DFT results

| compound | symmetry | theory | remark | highest zone-center phonon [cm-1] |
|---|---|---|---|---|
| L10 NiPd | - | DFT-PBE | without LO-TO splitting | 237 |
| orthorhombic FeCo$_3$B$_2$ | Fmm2 | PET-OMat-S (machine-learned potential) | without LO-TO splitting | 531 |